{"formula": "PtNi₃O₆", "sg": "R3", "xc": "MACE-MPA-0 (machine-learned potential)", "K0 [GPa]": 146}
{"formula": "Ir₂Cu₂Ag", "sg": "C2/m", "xc": "PET-OMat-S (machine-learned potential)", "K0 [GPa]": 178}